AM05 predicts that BaSrCuAsO in Pm (remark: doubtful: it includes the strain energy of another functional's geometry) has an energy of mixing from Ba2CuAsO and Sr2CuAsO in the P21/m structure of 10.62 meV/atom.

AM05 predicts that monoclinic Ba3SrCu2As2O2 in Pm (remark: doubtful: it includes the strain energy of another functional's geometry) has an energy of mixing from Ba2CuAsO and Sr2CuAsO in the P21/m structure of 14.56 meV/atom.